DFT results

HSE06 gives a (100)-oriented surface of SiSn (C2) (8.5 Å layer with hydrogen surface passivation) a theoretical band gap of 2.23 eV. HISS+SOC gives Hg<sub>5</sub>S<sub>3</sub>Se<sub>2</sub> (C2) a theoretical band gap of 0.47 eV. rVV10 gives a freestanding sheet of Mo<sub>2</sub>Ti<sub>2</sub>NbS<sub>10</sub> (Cm) (1-layer-thick film) a formation energy of -1.00 eV/atom. MS0 predicts that WCs<sub>2</sub>O<sub>2</sub>F<sub>4</sub> (C2/m) (remark: doubtful: it includes the strain energy of another functional's geometry) has a formation energy of -2.55 eV/atom. r²SCAN gives a (100)-oriented surface of NiLaGeN (P4/nmm) (t<sub>film</sub> = 5.7 Å) a mean distance to the nearest neighbour of 2.105 Å, a distance between the film's outermost nuclei of 4.171 Å and a shortest distance between two atoms of 1.892 Å. HSEsol gives a neutral Pd-on-Si antisite in Pd4Ni2Ge2Si (Amm2) (36-atom cell) a density of states within about 0.4 eV of the Fermi level of 0.293 states/eV per atom. HSE06 gives an arsenic atom occupying a tellurium lattice site (site 1 of 2) in Ge<sub>6</sub>S<sub>3</sub>SeTe<sub>2</sub> (P1) (on 1 of 4 sublattice sites) (remark: doubtful: it includes the strain energy of another functional's geometry) a substitution energy of 0.50 eV. MS0 gives a sulfur atom occupying a selenium lattice site in Sc<sub>2</sub>Se (P6<sub>3</sub>/mmc) (on 1 of 8 sublattice sites) a density of states within about 0.4 eV of the Fermi level of 1.204 states/eV per atom.